At the B2GP-PLYP-D3(BJ)//ωB97X-D3(BJ) level, the gas-phase dissociative ionization e⁻ + WI2 → WI + I⁺ + 2 e⁻ (remark: not checked against measurements; includes a large, rough spin-orbit shift) shows a thermochemical reaction threshold ΔE(0 K) of 13.61 eV.
At the ωB97M-V//ωB97X-D3(BJ) level, the gas-phase dissociative electron attachment e⁻ + SiH3(hmds) → SiH2(hmds)⁻ + H (hmds: bis(trimethylsilyl)amido) (remark: not checked against measurements) shows a thermochemical reaction threshold ΔE(0 K) of 2.37 eV.
At the ωB97M-V//ωB97X-D3(BJ) level, the gas-phase dissociative electron attachment e⁻ + Ru(O2CH) → Ru⁻ + O2CH (remark: not checked against measurements; an atom's spin-orbit lowering may be too small) shows a thermochemical reaction threshold ΔE(0 K) of 3.07 eV.
At the B2GP-PLYP-D3(BJ)//ωB97X-D3(BJ) level, the gas-phase dissociative electron attachment e⁻ + RuMe(CO) → Ru(CO)⁻ + CH3 (remark: not checked against measurements; spin-contaminated) shows a thermochemical reaction threshold ΔE(0 K) of 1.25 eV.
At the ωB97M-V//ωB97X-D3(BJ) level, the dissociation of an isolated GeH2F molecule into GeH2 and F⁻ upon capture of a free electron (remark: not checked against measurements) shows a thermochemical reaction threshold ΔE(0 K) of 0.81 eV.
According to r2SCAN-D4//ωB97X-D3(BJ), the dissociation of an isolated ScCl2Br molecule into ScCl2 and Br⁻ upon capture of a free electron (remark: not checked against measurements) has a thermochemical reaction threshold ΔE(0 K) of 1.31 eV.
According to CCSD(T)//ωB97X-D3(BJ), the gas-phase dissociative electron attachment e⁻ + PH(NMe2) → P(NMe2) + H⁻ (remark: not checked against measurements; spin-contaminated) has a thermochemical reaction threshold ΔE(0 K) of 2.40 eV.
At the PBE0-D3(BJ)//ωB97X-D3(BJ) level, the gas-phase dissociative ionization e⁻ + AlMe2(CH2tBu) → AlMe(CH2tBu) + CH3⁺ + 2 e⁻ (remark: not checked against measurements) shows a thermochemical reaction threshold ΔE(0 K) of 13.34 eV.
At the r2SCAN-D4//ωB97X-D3(BJ) level, electron-impact ion-pair formation from gas-phase SnClBr giving SnCl⁺ and Br⁻ (remark: not checked against measurements) shows a thermochemical reaction threshold ΔE(0 K) of 7.37 eV.
At the PBE0-D3(BJ)//ωB97X-D3(BJ) level, the gas-phase ion-pair formation e⁻ + MoMeCl5 → MoMeCl4⁺ (rearranged) + Cl⁻ + e⁻ (remark: not checked against measurements) shows a thermochemical reaction threshold ΔE(0 K) of 5.79 eV.
At the PBE0-D3(BJ)//ωB97X-D3(BJ) level, dissociative electron ionisation of an isolated HfF4(NH3) molecule into HfF4⁺, neutral NH3 and 2 outgoing electrons (remark: not checked against measurements) shows a thermochemical reaction threshold ΔE(0 K) of 14.85 eV.
At the CCSD(T)//ωB97X-D3(BJ) level, the gas-phase ion-pair formation e⁻ + NMe → N⁺ + CH3⁻ + e⁻ (remark: not checked against measurements) shows a thermochemical reaction threshold ΔE(0 K) of 17.45 eV.
According to ωB97M-V//ωB97X-D3(BJ), the gas-phase dissociative ionization e⁻ + InMe3(NMe3) → InMe2(NMe3)⁺ + CH3 + 2 e⁻ (remark: not checked against measurements) has a thermochemical reaction threshold ΔE(0 K) of 7.80 eV.
According to r2SCAN-D4//ωB97X-D3(BJ), the gas-phase ion-pair formation e⁻ + IrFCl2 → IrCl2⁺ + F⁻ + e⁻ (remark: not checked against measurements) has a thermochemical reaction threshold ΔE(0 K) of 9.89 eV.
At the CCSD(T)//ωB97X-D3(BJ) level, the gas-phase dissociative electron attachment e⁻ + InH(OiPr) → InH⁻ + OiPr (remark: not checked against measurements) shows a thermochemical reaction threshold ΔE(0 K) of 1.65 eV.
According to r2SCAN-D4//ωB97X-D3(BJ), electron-impact ion-pair formation from gas-phase SeO2F giving SeOF⁺ and O⁻ (remark: not checked against measurements) has a thermochemical reaction threshold ΔE(0 K) of 11.18 eV.
According to CCSD(T)//ωB97X-D3(BJ), the gas-phase dissociative ionization e⁻ + InMe2(GeH3) → InMe2 + GeH3⁺ + 2 e⁻ (remark: not checked against measurements) has a thermochemical reaction threshold ΔE(0 K) of 10.62 eV.
At the CCSD(T)//ωB97X-D3(BJ) level, the dissociation of an isolated TaHCl4 molecule into TaHCl3 and Cl⁻ upon capture of a free electron (remark: not checked against measurements) shows a thermochemical reaction threshold ΔE(0 K) of 0.43 eV.
According to B2GP-PLYP-D3(BJ)//ωB97X-D3(BJ), the gas-phase dissociative ionization e⁻ + GeH(OMe) → Ge(OMe)⁺ + H + 2 e⁻ (remark: not checked against measurements) has a thermochemical reaction threshold ΔE(0 K) of 9.23 eV.
According to B2GP-PLYP-D3(BJ)//ωB97X-D3(BJ), the gas-phase dissociative electron attachment e⁻ + SiMe(OMe)2 → SiMe(OMe)⁻ + OCH3 (remark: not checked against measurements) has a thermochemical reaction threshold ΔE(0 K) of 3.31 eV.
At the B2GP-PLYP-D3(BJ)//ωB97X-D3(BJ) level, the gas-phase dissociative electron attachment e⁻ + GeCl3(NHMe) → GeCl2(NHMe)⁻ + Cl (remark: not checked against measurements) shows a thermochemical reaction threshold ΔE(0 K) of 0.79 eV.
At the CCSD(T)//ωB97X-D3(BJ) level, the gas-phase ion-pair formation e⁻ + Si(vinyl)F2 → SiF2⁻ + C2H3⁺ + e⁻ (remark: not checked against measurements) shows a thermochemical reaction threshold ΔE(0 K) of 10.43 eV.
According to r2SCAN-D4//ωB97X-D3(BJ), the gas-phase ion-pair formation e⁻ + MoCl4(NCMe)2 → MoCl3(NCMe)2⁺ + Cl⁻ + e⁻ (NCMe: acetonitrile) (remark: not checked against measurements) has a thermochemical reaction threshold ΔE(0 K) of 5.37 eV.
At the CCSD(T)//ωB97X-D3(BJ) level, dissociative electron capture by Al(CF3) to form Al + CF3⁻ in the gas phase (remark: not checked against measurements) shows a thermochemical reaction threshold ΔE(0 K) of 1.33 eV.
According to B2GP-PLYP-D3(BJ)//ωB97X-D3(BJ), the gas-phase dissociative ionization e⁻ + SiH2(OSiMe3) → SiH(OSiMe3)⁺ + H + 2 e⁻ (remark: not checked against measurements) has a thermochemical reaction threshold ΔE(0 K) of 10.27 eV.
According to ωB97M-V//ωB97X-D3(BJ), the gas-phase dissociative electron attachment e⁻ + ScI2 → ScI + I⁻ (remark: not checked against measurements; a ground state's spin is unsure) has a thermochemical reaction threshold ΔE(0 K) of 0.73 eV.
At the ωB97M-V//ωB97X-D3(BJ) level, the gas-phase dissociative ionization e⁻ + EtCOOH → CH3CH2CO + OH⁺ + 2 e⁻ (parent molecule: propionic acid) shows a thermochemical reaction threshold ΔE(0 K) of 17.64 eV.
According to ωB97M-V//ωB97X-D3(BJ), the gas-phase dissociative ionization e⁻ + GeH3I → GeH2I + H⁺ + 2 e⁻ (remark: not checked against measurements) has a thermochemical reaction threshold ΔE(0 K) of 16.86 eV.
According to B2GP-PLYP-D3(BJ)//ωB97X-D3(BJ), the gas-phase dissociative electron attachment e⁻ + Sn(OH)(Me-amd) → Sn(OH)⁻ + Me-amd (Me-amd: N,N'-dimethylacetamidinato) (remark: not checked against measurements) has a thermochemical reaction threshold ΔE(0 K) of 2.87 eV.
At the B2GP-PLYP-D3(BJ)//ωB97X-D3(BJ) level, the gas-phase dissociative ionization e⁻ + ZrF4(OMe2) → ZrF4 + Me2O⁺ + 2 e⁻ (remark: not checked against measurements) shows a thermochemical reaction threshold ΔE(0 K) of 10.75 eV.
According to ωB97M-V//ωB97X-D3(BJ), the gas-phase dissociative electron attachment e⁻ + RuCp(SiH3)(CO)2 → Ru(SiH3)(CO)2⁻ + Cp (remark: not checked against measurements) has a thermochemical reaction threshold ΔE(0 K) of 2.78 eV.
According to r2SCAN-D4//ωB97X-D3(BJ), the gas-phase dissociative ionization e⁻ + Mg(iPr-amd)2 → Mg(iPr-amd) + iPr-amd⁺ (rearranged) + 2 e⁻ (iPr-amd: N,N'-diisopropylacetamidinato) (remark: not checked against measurements) has a thermochemical reaction threshold ΔE(0 K) of 10.04 eV.